{"formula": "AlBiGaP", "sg": "Cc, monoclinic", "xc": "r2SCAN+D3(BJ)", "formation energy [eV per atom]": -0.25}
{"formula": "GeO4Ti", "sg": "C2/m, monoclinic", "xc": "SevenNet-0 (machine-learned potential)", "formation energy [eV per atom]": -2.34}
{"formula": "LiTlC", "sg": "F-43m", "xc": "GGA-PBEsol", "formation energy [eV per atom]": 0.76}
{"formula": "In3S2Se2", "sg": "C2/m, monoclinic", "xc": "SG4", "remark": "doubtful: it includes the strain energy of another functional's geometry", "formation energy [eV per atom]": -0.49}
{"formula": "Ca2P2O7", "sg": "C2/m", "xc": "BEEF-vdW", "formation energy [eV per atom]": -2.83, "observed": "Ca2P2O7 (phase not stated): formation enthalpy = -3338.8 kJ/mol (single crystal, 298 K)"}
{"formula": "FHLa2SSe", "sg": "P-6m2, hexagonal", "case": "2 + 2 superlattice", "xc": "r²SCAN", "formation energy [eV per atom]": -2.60}
{"formula": "BaO8P2Ti", "sg": "P-3m1, trigonal", "xc": "HSE", "formation energy [eV per atom]": -2.93}
{"formula": "Ba2GeSiZn2", "sg": "P-6m2, hexagonal", "xc": "r²SCAN", "formation energy [eV per atom]": -0.53}
{"formula": "NaKSeS", "sg": "P3m1", "xc": "rMS-RPBEl", "formation energy [eV per atom]": -0.80}
{"formula": "Pb5SiSn2", "sg": "R3m, rhombohedral", "xc": "GGA-PBEsol", "formation energy [eV per atom]": 0.31}
{"formula": "IrRhSnZn", "sg": "F-43m, cubic", "xc": "AM05", "formation energy [eV per atom]": -0.33}
{"formula": "GeSc2Te", "sg": "P6_3/mmc, hexagonal", "xc": "HSE", "remark": "doubtful: it includes the strain energy of another functional's geometry", "formation energy [eV per atom]": -1.21}
{"formula": "strontium phosphide", "sg": "C2/m, monoclinic", "xc": "PET-OMat-S (machine-learned potential)", "formation energy [eV per atom]": -1.07, "observed": "Sr3P2 (phase not stated): formation enthalpy = -152 kcal/mol, or -1.32 eV/atom (298 K)"}
{"formula": "AgPt2Ti", "sg": "I4/mmm, tetragonal", "xc": "BEEF-vdW", "remark": "doubtful: it includes the strain energy of another functional's geometry", "formation energy [eV per atom]": -0.54}
{"formula": "Co2MoNb2Ta", "sg": "Fmm2, orthorhombic", "xc": "HSE", "formation energy [eV per atom]": 0.07}
{"formula": "CaCdCu", "sg": "P4/nmm, tetragonal", "xc": "GGA-PBEsol", "formation energy [eV per atom]": -0.13}
{"formula": "Al2BaMgZn2", "sg": "P-3m1, trigonal", "xc": "WC", "formation energy [eV per atom]": -0.21}
{"formula": "Ir2RuW", "sg": "Cmcm, orthorhombic", "xc": "PET-MAD-S 1.6 (machine-learned potential)", "formation energy [eV per atom]": -0.34}
{"formula": "MgSi3Sr", "sg": "I-4m2, tetragonal", "xc": "BEEF-vdW", "formation energy [eV per atom]": -0.11}
{"formula": "Cd3CoNi2", "sg": "P4/mmm, tetragonal", "xc": "HSE", "formation energy [eV per atom]": 0.29}
{"formula": "InSeY2", "sg": "R-3m, rhombohedral", "xc": "WC", "remark": "doubtful: it includes the strain energy of another functional's geometry", "formation energy [eV per atom]": -1.17}
{"formula": "CdP2Rb4", "sg": "R-3m, rhombohedral", "xc": "r²SCAN", "formation energy [eV per atom]": -0.44}
{"formula": "Mo4Nb3", "sg": "R-3m, rhombohedral", "xc": "r²SCAN", "formation energy [eV per atom]": -0.13}
{"formula": "CuIrNbPt", "sg": "Pmmm, orthorhombic", "xc": "HSE", "formation energy [eV per atom]": -0.41}